First-principles data

chalcopyrite CuInTe<sub>2</sub>, +2.25% biaxial strain parallel to (110)
functional: PBE
computed bandgap energy: 0.00 eV
expt.: unstrained CuInTe2 (chalcopyrite, I-42d): band gap 0.95 eV (298 K)

gallium antimonide (GaSb), two-dimensional structure
functional: HSE06
computed bandgap energy: 0.00 eV